Calculated properties

LDA run on Zr-substituted perovskite SrTiO3 (2 Zr on Ti sites per 8 formula units), one quasi-random cell, stress-free, space group Cmc21, pseudocubic axes a ≤ b ≤ c (remark: the same calculation in PBEsol on the r2SCAN+rVV10 structure missed its lab check; its symmetry isn't settled) finished: optical permittivity along a = 5.77, optical permittivity along b = 5.77, optical permittivity along c = 5.51
r²SCAN + SOC run on BiCuBa (P63/mmc, #194), r2SCAN structure (remark: without dispersion, so weakly bound layers or chains may lie too far apart; its Fermi surface is small, so slight doping could change this greatly; it has a gap, or nearly one, in some functional, so may be no metal) finished: product ρλ of resistivity and mean free path (constant mean free path, along a) = 252 ×10⁻¹⁶ Ω m², product ρλ of resistivity and mean free path (constant mean free path, along c) = 742 ×10⁻¹⁶ Ω m², product ρλ of resistivity and mean free path (constant mean free path, from the conductivity's mean over directions) = 323 ×10⁻¹⁶ Ω m²